crystal & case & functional & remark & defect correlation energy U_eff [eV] \\
\hline
interstitially incorporated O2 molecule in amorphous gallium-zinc oxide (Ga:Zn molar ratio of 2:1) & void-adjacent site whose q = 0 configuration is triplet O2 with neither O metal-bound & HISS & a learned potential made the glass; not checked against measurements, and a related check on crystals missed; one site in one model & 0.45 \\